When a sheet of CdAs2SnS6 is calculated with optB88-vdW, the computed energy gap is 1.1 eV.

When PdO in Fm-3m is calculated with TPSS, the computed energy gap is 0.0 eV. As measured, PdO (P42/mmc) has a band gap of 1.0 eV.